Computed values

We ran DFT-r2SCAN on NaBa₃Eu₃Si₆O₂₀ (Ama2, orthorhombic) and found that its number of 3p electrons per silicon atom in filled states is 0.9, its band center ε_3p − E_VBM of occupied Si states is -4.37 eV, its number of 2p electrons per oxygen atom in filled states is 5.1 and its band center ε_2p − E_VBM of occupied O states is -2.67 eV.

We ran DFT-r2SCAN on MgAu₂Al₂ (Pmmn, orthorhombic) and found that its number of 5d electrons per gold atom in filled states is 9.6, its mean energy of the filled gold 5d states measured from the Fermi level is -5.73 eV, its number of 3p electrons per aluminum atom in filled states is 2.5 and its mean energy of the filled aluminum 3p states measured from the Fermi level is -3.63 eV.

We ran DFT-r2SCAN on Ru₂Si (C2/m, monoclinic) and found that its number of 4d electrons per ruthenium atom in filled states is 7.3, its mean energy of the filled ruthenium 4d states measured from the Fermi level is -3.25 eV, its number of 3p electrons per silicon atom in filled states is 2.6 and its mean energy of the filled silicon 3p states measured from the Fermi level is -5.14 eV.

When Mg₆Pd₅Cu (Immm, orthorhombic) is calculated with DFT-r2SCAN, the number of 4d electrons per palladium atom in filled states is 9.7, the mean energy of the filled palladium 4d states measured from the Fermi level is -3.22 eV, the number of 3d electrons per copper atom in filled states is 9.9 and the mean energy of the filled copper 3d states measured from the Fermi level is -3.08 eV.

We ran r2SCAN+rVV10 on Rb₄Zr₆CCl₁₈ (C2/m, monoclinic) and found that its number of 4p electrons per rubidium atom in filled states is 6.0, its band center ε_4p − E_VBM of occupied Rb states is -10.60 eV, its number of 4d electrons per zirconium atom in filled states is 2.8, its number of 2p electrons per carbon atom in filled states is 3.3, its band center ε_2p − E_VBM of occupied C states is -3.17 eV and its number of 3p electrons per chlorine atom in filled states is 5.5.

We ran DFT-r2SCAN on Ca₃La₂PuN₆ (C2/m, monoclinic) and found that its number of 5f electrons per plutonium atom in filled states is 4.9, its band center ε_5f − E_VBM of occupied Pu states is -1.65 eV, its number of 2p electrons per nitrogen atom in filled states is 4.1 and its band center ε_2p − E_VBM of occupied N states is -1.98 eV.

When Y2CoGe4 (Amm2) is calculated with DFT-r2SCAN, the number of 4p electrons per germanium atom in filled states is 2.8 and the mean energy of the filled germanium 4p states measured from the Fermi level is -3.07 eV.

When Cu₃P₁₁ (Cm, monoclinic) is calculated with DFT-r2SCAN, the number of 3d electrons per copper atom in filled states is 9.7, the band center ε_3d − E_VBM of occupied Cu states is -2.92 eV, the number of 3p electrons per phosphorus atom in filled states is 3.5 and the band center ε_3p − E_VBM of occupied P states is -4.83 eV.

We ran DFT-r2SCAN on Pb₂As₂O₇ (C2/m, monoclinic) and found that its number of 4p electrons per arsenic atom in filled states is 1.2, its band center ε_4p − E_VBM of occupied As states is -5.41 eV, its number of 2p electrons per oxygen atom in filled states is 5.0 and its band center ε_2p − E_VBM of occupied O states is -3.15 eV.

When C₂H₆N₂O (P2₁/c, monoclinic) is calculated with r2SCAN+rVV10, the number of 2p electrons per carbon atom in filled states is 2.4, the band center ε_2p − E_VBM of occupied C states is -5.22 eV, the number of 1s electrons per hydrogen atom in filled states is 0.6, the band center ε_1s − E_VBM of occupied H states is -5.80 eV, the number of 2p electrons per oxygen atom in filled states is 4.8 and the band center ε_2p − E_VBM of occupied O states is -2.65 eV.

When LiSr3FeO6 (R-3c) is calculated with r2SCAN+U, the number of 3d electrons per iron atom in filled states is 5.6, the band center ε_3d − E_VBM of occupied Fe states is -5.27 eV, the number of 2p electrons per oxygen atom in filled states is 5.1 and the band center ε_2p − E_VBM of occupied O states is -1.72 eV.

When Cs₂Mo₃As₃ (P6̄m2, hexagonal) is calculated with r2SCAN+rVV10, the number of 5p electrons per cesium atom in filled states is 5.9, the mean energy of the filled cesium 5p states measured from the Fermi level is -9.62 eV, the number of 4d electrons per molybdenum atom in filled states is 5.2, the mean energy of the filled molybdenum 4d states measured from the Fermi level is -2.24 eV, the number of 4s electrons per arsenic atom in filled states is 1.7 and the mean energy of the filled arsenic 4s states measured from the Fermi level is -10.64 eV.

We ran DFT-r2SCAN on Y₂ZrIr₃ (P3̄m1, trigonal) and found that its number of 4d electrons per yttrium atom in filled states is 2.1, its mean energy of the filled yttrium 4d states measured from the Fermi level is -3.22 eV, its number of 4d electrons per zirconium atom in filled states is 2.8, its mean energy of the filled zirconium 4d states measured from the Fermi level is -3.20 eV, its number of 5d electrons per iridium atom in filled states is 8.1 and its mean energy of the filled iridium 5d states measured from the Fermi level is -2.91 eV.

When RuCuGa₂ (Cmme, orthorhombic) is calculated with DFT-r2SCAN, the number of 4p electrons per gallium atom in filled states is 2.2 and the mean energy of the filled gallium 4p states measured from the Fermi level is -4.12 eV.

We ran DFT-r2SCAN on La₂Pd₅Zn₂ (P4/mmm, tetragonal) and found that its number of 5d electrons per lanthanum atom in filled states is 2.2, its mean energy of the filled lanthanum 5d states measured from the Fermi level is -2.94 eV, its number of 4f electrons per lanthanum atom in filled states is 0.2, its mean energy of the filled lanthanum 4f states measured from the Fermi level is -2.36 eV, its number of 4d electrons per palladium atom in filled states is 9.3 and its mean energy of the filled palladium 4d states measured from the Fermi level is -3.12 eV.

When Sr₂Mg₁₅Ag₂ (R3̄m, rhombohedral) is calculated with DFT-r2SCAN, the number of 4d electrons per silver atom in filled states is 9.9 and the mean energy of the filled silver 4d states measured from the Fermi level is -4.73 eV.

We ran DFT-r2SCAN on Pd₄Pt₄Au (I4/mmm, tetragonal) and found that its number of 4d electrons per palladium atom in filled states is 9.2, its mean energy of the filled palladium 4d states measured from the Fermi level is -2.65 eV, its number of 5d electrons per platinum atom in filled states is 9.0, its mean energy of the filled platinum 5d states measured from the Fermi level is -3.00 eV, its number of 5d electrons per gold atom in filled states is 9.6 and its mean energy of the filled gold 5d states measured from the Fermi level is -4.43 eV.

We ran r2SCAN+rVV10 on TlBa₂LaSe₄ (P2/m, monoclinic) and found that its number of 4f electrons per lanthanum atom in filled states is 0.2, its band center ε_4f − E_VBM of occupied La states is -1.75 eV, its number of 4p electrons per selenium atom in filled states is 5.0 and its band center ε_4p − E_VBM of occupied Se states is -2.12 eV.

We ran DFT-r2SCAN on Sc₅As₄S (Immm, orthorhombic) and found that its number of 3p electrons per sulfur atom in filled states is 4.8 and its mean energy of the filled sulfur 3p states measured from the Fermi level is -5.03 eV.

When Mg2Zn2Al (P4/mbm) is calculated with DFT-r2SCAN, the number of 3d electrons per zinc atom in filled states is 10, the mean energy of the filled zinc 3d states measured from the Fermi level is -7.77 eV, the number of 3p electrons per aluminum atom in filled states is 3.5 and the mean energy of the filled aluminum 3p states measured from the Fermi level is -2.91 eV.

When Zr₅Mn₄Pt (P4/mmm, tetragonal) is calculated with DFT-r2SCAN, the number of 4d electrons per zirconium atom in filled states is 3.2, the mean energy of the filled zirconium 4d states measured from the Fermi level is -2.03 eV, the number of 3d electrons per manganese atom in filled states is 5.6, the mean energy of the filled manganese 3d states measured from the Fermi level is -2.72 eV, the number of 5d electrons per platinum atom in filled states is 8.9 and the mean energy of the filled platinum 5d states measured from the Fermi level is -4.09 eV.

We ran DFT-r2SCAN on Ta₂CoIrGe₂ (Pm, monoclinic) and found that its number of 4s electrons per germanium atom in filled states is 1.4, its band center ε_4s − E_VBM of occupied Ge states is -9.08 eV, its number of 4p electrons per germanium atom in filled states is 3.1 and its band center ε_4p − E_VBM of occupied Ge states is -3.24 eV.

We ran DFT-r2SCAN on Y₂Zn₁₇ (R3̄m, rhombohedral) and found that its number of 4d electrons per yttrium atom in filled states is 3.1, its mean energy of the filled yttrium 4d states measured from the Fermi level is -2.12 eV, its number of 3d electrons per zinc atom in filled states is 10 and its mean energy of the filled zinc 3d states measured from the Fermi level is -7.79 eV.

We ran r2SCAN+rVV10 on InTeSe (P2₁/c, monoclinic) and found that its number of 5s electrons per indium atom in filled states is 1.1, its band center ε_5s − E_VBM of occupied In states is -6.01 eV, its number of 5p electrons per indium atom in filled states is 1.6, its number of 5s electrons per tellurium atom in filled states is 1.8, its band center ε_5s − E_VBM of occupied Te states is -10.67 eV and its number of 5p electrons per tellurium atom in filled states is 4.3.